Simulation summary

| formula | space group | functional | remark | directional harmonic mean hole mass ⟨1/m_h*⟩⁻¹ [mₑ] |
|---|---|---|---|---|
| Li2MgCl4 | Cmmm | r2SCAN meta-GGA | doubtful | 1.556 |